Simulation summary

HSE06 hybrid DFT predicts that MnFeGe (P-62m) has a density of states within about 0.4 eV of the Fermi level of 0.282 states/eV per atom, a spin polarisation near the Fermi level of -30.92 % and a largest spin moment on one atom of 3.620 μB.

rVV10 gives a neutral selenium vacancy defect (site 5 of 7) in Hf2Zr2SSe7 (P3m1, #156) (48-site supercell, all Δμ = 0 relative to the elemental phases) a defect formation energy of 3.7 eV.

HSE06 hybrid DFT predicts that Mg substituting for Na (site 1 of 2) in KNa2SbCl6 (R3) (1 in 8) has a substitution energy of 1.4 eV.

DFT (PBEsol) gives a slab cut parallel to the (10-10) plane of caesium bromide (CsBr) (roughly 13 Å in thickness, outermost Cs sites occupied by K) an electron affinity of 1.4 eV.

MACE-MPA-0 (machine-learned potential) predicts that a neutral Al-on-Y antisite in Y3AlO (Pm-3m) (40-atom cell, from the pure elements) has a defect formation energy of 1.5 eV.

DFT-LDA predicts that a neutral Se-on-Sc antisite (next to 4 As and 2 Se) in Sc2AsSe (P4/mmm) (32-atom cell, from the pure elements) (remark: doubtful: it includes the strain energy of another functional's geometry) has a defect formation energy of 5.1 eV.

DFT (PBEsol) predicts that Sc8Te11Se (C2, #5) has an energy of mixing from Sc2Te3 and Sc2Se3 in the Fddd structure of 4.999 meV/atom.

r²SCAN+rVV10 gives a 2D slab of Co2Te2ClBr (Pmm2, #25) (2-layer slab) (remark: doubtful) a work function of 6.4 eV.

MEAM (force field) gives Mn3FeCo4 (Pmm2, #25) a shear modulus (Hill average) of 56.11 GPa, a Young's modulus (Hill average) of 152.3 GPa, a highest zone-centre vibration of the computed cell of 296.9 cm⁻¹, an energy of mixing from Mn3Fe5 and Mn3Co5 in the Pmm2 structure of -36.25 meV/atom, a Poisson's ratio (Hill average) of 0.357 and a longitudinal speed of sound in a polycrystal of 5.552 km/s.

BLYP gives a (11-20) slab of Ru2BiO6 (P-31m, #162) (film 7.8 angstroms in thickness) (remark: doubtful: it includes the strain energy of another functional's geometry) a surface energy of 0.9 J/m2.

DFT (PBEsol) gives Ta2Pd3 (I4/mmm) a density of states within about 0.2 eV of the Fermi level of 0.660 states/eV per atom, a shear modulus (Hill average) of 81.14 GPa, a Young's modulus (Hill average) of 216.5 GPa, an elastic constant C11 of 357.8 GPa, an elastic constant C12 of 114.1 GPa and an elastic constant C13 of 173.8 GPa.

WC predicts that a (11-20) slab of CaBSi (P-6m2, #187) (film 8.8 angstroms in thickness) (remark: doubtful) has a density of states within about 0.2 eV of the Fermi level of 0.393 states/eV per atom.

DFT (PBEsol) predicts that a (11-20) slab of FeCo7 (P-6m2, #187) (film 6.1 angstroms in thickness) has a surface energy of 2.9 J/m2.

DFT (PBEsol) predicts that the (110) surface of Ni4Si (I4/m) (11.5 Å film) (remark: doubtful: the average over energy may be far from the value at the Fermi level itself, and can even change the other way) has a density of states within about 0.2 eV of the Fermi level of 1.339 states/eV per atom.

OFR2 predicts that palladium-site cadmium in PtPd6Ag (Fm-3m, #225) (sublattice concentration 1/24) has a density of states within about 0.4 eV of the Fermi level of 1.273 states/eV per atom.

r²SCAN+D3(BJ)-ATM gives a neutral strontium vacancy defect (12-fold site) in Sr2Pd5P2 (P4/mmm, #123) (36-atom host supercell) a density of states within about 0.4 eV of the Fermi level of 0.419 states/eV per atom.